Simulation summary

[DFT (r2SCAN)] SrAgAs(10-11) surface in P63/mmc, a half layer of Sr termination above Ag: Sr surface-atom displacement along the outward normal, referenced to the slab center = -0.44 Å
[r²SCAN+rVV10] GaSb0.756As0.244 in F-43m, random alloy: volume per atom = 26.9 Å3/atom